{"compound": "O interstitial near the amorphous Al₂O₃/amorphous InGa₃Zn₂O₈ interface", "system": "host a-InGa₃Zn₂O₈, depth from interface 2: 1.6 Å, bonded neighbors: 1 O at q = +2, 2 Ga and 1 Zn at q = -2", "method": "TASK", "remark": "one site in one model; the glass itself may hold the carrier; the same calculation in HSE06 missed its lab check", "E(+1/0) − E_V, with E_V of amorphous InGa₃Zn₂O₈ [eV]": 0.54}
{"compound": "oxygen vacancy with incorporated sulfur near the interface between amorphous HfO₂ and the amorphous InGa₃Zn₂O₈ beneath it", "system": "0.2 Å deep in a-HfO₂, measured from interface 1", "method": "HISS", "remark": "one site in one model; one charge is only metastable; the glass itself may hold the carrier; includes a wider rearrangement of the stack; the same calculation in HSE06 missed its lab check", "E(+2/+1) − E_V, with E_V of amorphous InGa₃Zn₂O₈ [eV]": 4.12}